Computed values

AlCuSSe (#25) | HSE03 | computed minimum direct band gap 2.035 eV
Co₂NiPt (#47) | LDA (VWN) | near-Fermi-level density of states (DOS, window half-width ≈ 0.2 eV) 1.154 states/eV per atom | ⟨v_F⟩ 2.795 10⁵ m/s | spin polarisation of the electronic states near the Fermi level -69.00 % | largest single-site spin moment (m_max) 1.730 μ_B
NbSb₂Ta (#44) | GGA-PBEsol | lowest optical phonon frequency at Γ (imaginary shown as negative) 103.8 1/cm
YSc2In2N5 (R3m), +1.5% uniaxial strain along [11-20] | PET-OMAD-S (machine-learned potential) | average volume per atom 12.4 Å^3/atom